DFT results

crystal	symmetry	method	result
YZr2N3	I4/mmm	anisotropic Eliashberg theory in PBEsol	superconducting temperature by anisotropic Eliashberg theory 5.1 K
wurtzite InSb (21$\bar{3}$0)	-	r²SCAN	surface energy 0.4 J/m2